AlIn5P6 [C2], Sn substituting for P (site 3 of 3), sublattice concentration 1/18 by DFT (r2SCAN) => substitution energy 2.3 eV